Simulation summary

Q: What does rev-vdW-DF2 give for an ordered monolayer of the amine C6H7N (R-NH2 → RNH2*, R = phenyl) on clean copper (111) surface (4.55 molecules/nm², 2 per cell) (remark: this kind of calculation missed its lab check; such tilts were far too large; not every molecule is bonded to the surface)?
A: The average inclination of the tails to the substrate normal is 42 deg.